Simulation summary

[CHGNet 0.3.0 (machine-learned potential)] LuFe4Ge2(100) surface (space group #136), 10.5 Å thin film: surface energy per unit area = 1.12 J m-2
[hybrid DFT (HSE06)] NbMoSi(001) surface (space group #62), 4.0 Å thin film (remark: doubtful: it includes the strain energy of another functional's geometry): surface energy per unit area = 2.75 J m-2
[PET-MAD-S 1.6 (machine-learned potential)] La2Sc2Bi2P (space group I4/mmm), (100) surface, 12.1 Å film: surface energy per unit area = 0.85 J m-2
[MS-PBEl] MoP2(100) surface (space group #36), 4.7 Å thin film (remark: doubtful: it includes the strain energy of another functional's geometry): surface energy per unit area = 2.30 J m-2